Calculated properties

r2SCAN+rVV10//rev-vdW-DF2 predicts that MoF₅(ads) on H-precovered Mo(110) with an H areal density of 10.7 × 10^14 cm⁻² (1.12 nm² surface supercell) (remark: the same calculation in rev-vdW-DF2 missed its lab check on clean surfaces; an adsorbed state may be short-lived; it may split as it lands) has a change in E_ads with respect to the pristine surface (positive = less strongly bound) of 0.89 eV.

rev-vdW-DF2 gives NH2 adsorbed on Rh(111) precovered with 1.9 (EtCp) per nm² (1.57 nm² cell) (remark: this method missed its lab check on clean surfaces; the clean surface's cell may differ in width) a change in E_ads with respect to the pristine surface (positive = less strongly bound) of 0.25 eV.

rev-vdW-DF2 gives HCl adsorbed on Co/Si-terminated CoSi(100) precovered with 8.5 Cl per nm² (1.17 nm² cell) (remark: this method missed its lab check on clean surfaces; the surface itself rearranges; it binds differently on the clean surface) a change in E_ads with respect to the pristine surface (positive = less strongly bound) of 0.25 eV.

r2SCAN+rVV10//rev-vdW-DF2 predicts that MoO₂Cl₂ on Si-terminated tetragonal MoSi₂(112) with 16.9 preadsorbed Si atoms/nm² (1.24 nm² surface supercell) (remark: the same calculation in rev-vdW-DF2 missed its lab check on clean surfaces; the surface itself rearranges; the layer rearranges into a lower form than its reference; an adsorbed state may be short-lived; the layer has a lower arrangement that the search missed) has a change in E_ads with respect to the pristine surface (positive = less strongly bound) of 0.53 eV.